{"compound": "In2SeS", "space_group": "P4/mmm, No. 123", "system": "1/1 superlattice", "method": "RPA@r2SCAN", "formation energy per atom [eV atom⁻¹]": -0.5}
{"compound": "Hf2WAl2Ga", "space_group": "C2/m", "method": "PET-OMat-S (machine-learned potential)", "formation energy per atom [eV atom⁻¹]": -0.3}
{"compound": "RbCuC2", "space_group": "P4/mmm", "method": "PET-MAD-S 1.6+D3(BJ) (machine-learned potential)", "formation energy per atom [eV atom⁻¹]": 0.2}
{"compound": "Fe3AlSiGe", "space_group": "Pmma, No. 51", "system": "2/2 superlattice", "method": "GGA-PBEsol", "formation energy per atom [eV atom⁻¹]": -0.4}
{"compound": "Ba2ZrPbO6 (barium zirconium lead oxide)", "space_group": "C2/m, No. 12", "method": "r2SCAN+rVV10", "remark": "doubtful: it includes the strain energy of another functional's geometry", "formation energy per atom [eV atom⁻¹]": -2.9}
{"compound": "Al2Te3", "space_group": "I41md", "method": "GGA-PBEsol", "formation energy per atom [eV atom⁻¹]": -0.4, "observed": "Al2Te3 (phase not stated): formation enthalpy = -318.8 kJ/mol (298 K)"}
{"compound": "intermetallic PdPtIn3Ga", "space_group": "Cmme, No. 67", "system": "1/1 superlattice", "method": "DFT-LDA", "remark": "doubtful: it includes the strain energy of another functional's geometry", "formation energy per atom [eV atom⁻¹]": -0.4}
{"compound": "MoP", "space_group": "P63/mmc", "method": "MACE-MPA-0 (machine-learned potential)", "formation energy per atom [eV atom⁻¹]": -0.6}
{"compound": "Mg2Sn2SbPAs2", "space_group": "P1, No. 1", "system": "2/2 superlattice", "method": "HSE06 hybrid DFT", "formation energy per atom [eV atom⁻¹]": -0.3}
{"compound": "intermetallic LaCuAu2", "space_group": "Cmcm, No. 63", "method": "r2SCAN meta-GGA", "formation energy per atom [eV atom⁻¹]": -0.6}
{"compound": "Bi4TeSeS", "space_group": "R3m, No. 160", "system": "1/1 superlattice", "method": "rVV10", "formation energy per atom [eV atom⁻¹]": -0.3}
{"compound": "intermetallic PtAlIn", "space_group": "P4/nmm, No. 129", "system": "1/1 superlattice", "method": "r2SCAN+SOC", "formation energy per atom [eV atom⁻¹]": -0.8}
{"compound": "MnNiSe2", "space_group": "P-4m2", "method": "optPBE-vdW", "formation energy per atom [eV atom⁻¹]": -0.3}
{"compound": "La2AgAuO4", "space_group": "P2", "system": "2 + 2 superlattice", "method": "r2SCAN meta-GGA", "formation energy per atom [eV atom⁻¹]": -2.4}
{"compound": "WMoRuRh", "space_group": "P4mm", "system": "1 + 1 superlattice", "method": "TM", "remark": "doubtful: it includes the strain energy of another functional's geometry", "formation energy per atom [eV atom⁻¹]": -0.1}
{"compound": "intermetallic HfTiV6", "space_group": "P21/m, No. 11", "system": "2/2 superlattice", "method": "r2SCAN meta-GGA", "formation energy per atom [eV atom⁻¹]": 0.1}